DFT results

* 3C-silicon carbide (F4̄3m), cobalt at the silicon position, 3C polytype, charge 0, spin 1/2, about Cs symmetry, nucleus: Co with 4 C at 1.93 to 1.94 Å, part of the defect and with the most spin: PBEsol on HSE06 geometries (remark: transition-metal guests' couplings missed their lab check; another electronic state than HSE06's; the orbital term is left out, and may be large) ⁵⁹Co isotropic hyperfine parameter a -35.6 MHz, axial part (A∥ − A_iso)/2 of the ⁵⁹Co hyperfine coupling 93.5 MHz
* sinoite (disilicon dinitride oxide), cobalt at the silicon position, charge 0, spin 5/2, about C1 symmetry, nucleus: Co with 1 O at 1.78 Å and 3 N at 1.81 to 1.84 Å, part of the defect and with the most spin: PBEsol on HSE06 geometries (remark: transition-metal guests' couplings missed their lab check; the orbital term is left out, and may be large) ⁵⁹Co isotropic hyperfine parameter a -90.9 MHz, axial part (A∥ − A_iso)/2 of the ⁵⁹Co hyperfine coupling -2.57 MHz